DFT results

A sheet of HfSeTe (P3m1) (2 layers) was studied in rev-vdW-DF2, where its energy of cleavage equals 0.35 J/m². Within rev-vdW-DF2, a 2D form of PbSnO2 (Imma) (thickness of 2 layers) is found to have an energy of cleavage of 0.35 J/m². Within PET-OMAD-S+D3(BJ) (machine-learned potential), a 2D form of ordered Hf0.25Ti0.75NCl (Cmm2) (thickness of 2 layers) is found to have an energy of cleavage of 0.40 J/m². A 2D form of ScAgBr4 (P2/m) (thickness of 2 layers) was studied in PBE+D3(BJ), where its energy of cleavage equals 0.23 J/m². Within PBE+D3(BJ), a sheet of NiClI (R3m) (3 layers) is found to have an energy of cleavage of 0.33 J/m². Within r2SCAN+D4, a 2D form of indium(II) sulfide (InS) (C2/m) (1 monolayer) is found to have an energy of cleavage of 0.38 J/m². A 2D form of BiSbSe3 (R3m) (1 monolayer) was studied in PBE+D3(BJ), where its energy of cleavage equals 0.41 J/m². A 2D form of 4H-niobium(IV) selenide (P-6m2) (1 monolayer) was studied in r2SCAN+D3(BJ), where its energy of cleavage equals 0.45 J/m². A 2D form of Ge5SiAsP5 (Cm) (1 monolayer) was studied in PBE+D3(BJ), where its energy of cleavage equals 0.48 J/m². A 2D form of HfZr2Se6 (R-3) (1 monolayer) was studied in PBE+D3(BJ), where its energy of cleavage equals 0.44 J/m². A 2D form of rhombohedral arsenic (thickness of 3 layers) was studied in rev-vdW-DF2 (remark: doubtful), where its energy of cleavage equals 0.63 J/m². Within PBE+D3(BJ), a 2D form of 1T-titanium(IV) selenide (thickness of 3 layers) is found to have an energy of cleavage of 0.61 J/m². A 2D form of ordered Sn0.5Ge0.5Bi2Te4 (C2/m) (1 monolayer) was studied in DFT-LDA, where its energy of cleavage equals 0.34 J/m². Within SevenNet-l3i5+D3(BJ) (machine-learned potential), a 2D form of monoclinic indium(II) selenide (thickness of 3 layers) is found to have an energy of cleavage of 0.48 J/m². Within r2SCAN+D3(BJ), a 2D form of ordered WS0.5Se1.5 (Pmn2_1) (thickness of 3 layers) is found to have an energy of cleavage of 0.49 J/m². A 2D form of vanadium oxymonochloride (VOCl) (Pmmn) (1 monolayer) was studied in PBE+D3(BJ), where its energy of cleavage equals 0.26 J/m².